* In7GaAs5Sb3 (R3m): r²SCAN V/N 30 Å³ per atom
* Sn$_{4}$H$_{8}$N$_{2}$S$_{2}$ (C2/c): r²SCAN direction-averaged hole mass m$_{h}$ (harmonic mean) 2.461 m_0
* rhombohedral BiAlO$_{3}$: r²SCAN electron effective mass m* 0.38 m_0
* LiCd$_{2}$GaS$_{4}$ (I$\bar{4}$), under biaxial strain of +4.5% in the (001) plane, other dimensions fixed: HSE06 computed lowest direct bandgap 2.631 eV, direction-averaged hole mass m$_{h}$ (harmonic mean) 0.642 m_0, energy relative to the unstrained structure 29.82 meV per atom, half-trace of the in-plane stress tensor (compression negative) 4.341 GPa